Cl–Si bond scission of SiCl* to Cl* + Si* over Ru(0001) was studied in harmonic transition-state theory on optB88-vdW//rev-vdW-DF2 (remark: the same calculation in rev-vdW-DF2 missed its lab check on barriers), where its log10(k1/s⁻¹), forward step, T = 200 °C equals 7.6, its log10(k1/s⁻¹), forward step, T = 300 °C equals 8.5, its log10(k1/s⁻¹), forward step, T = 400 °C equals 9.1 and its log10(k_rev/s⁻¹) at 300 °C, per site at unit coverages equals 6.3. Mo(110): cyclo[CCHCHCHCHCH]* → cyclo[CCCHCHCHCH]* + H* was studied in harmonic transition-state theory on rev-vdW-DF2 (remark: this method missed its lab check on barriers), where its log10(k1/s⁻¹), forward step, T = 200 °C equals 5.5, its log10(k1/s⁻¹), forward step, T = 300 °C equals 6.9, its log10(k1/s⁻¹), forward step, T = 400 °C equals 7.9 and its log10(k_rev/s⁻¹) at 300 °C, per site at unit coverages equals 2.5.